EAM (force field) run on Ag9Cu [No. 12], (100) face, 9.9-Å-thick slab finished: surface energy = 0.94 J/m²
DFT (LDA) run on B8 AlAs, magnesium on the aluminum site (Mg_Al), 1/18 substitution (remark: doubtful: it includes the strain energy of another functional's geometry) finished: substitution energy = -0.03 eV